At the DFT-HSE06 level, substitutional Fe on the Mo site next to S vacancy in freestanding 2H-MoS<sub>2</sub> monolayer (remark: a charge is only barely stable) shows a favoured charge state q for E<sub>F</sub> in the middle of the gap of 0.00 e, a highest accessible stable charge state q of 1 e and a most negative thermodynamically stable charge of -2 e.
At the r²SCAN+rVV10 level, Ag on W's site in free-standing monolayer 2H-WS2 shows a favoured charge state q for E<sub>F</sub> in the middle of the gap of 0.00 e.
At the rev-vdW-DF2 level, SH-for-Se substitution in a suspended 2H-WSe<sub>2</sub> monolayer shows a favoured charge state q for E<sub>F</sub> in the middle of the gap of 1 e.
According to rev-vdW-DF2, CH-for-Se substitution in a suspended 2H-MoSe<sub>2</sub> monolayer has a favoured charge state q for E<sub>F</sub> in the middle of the gap of -1 e.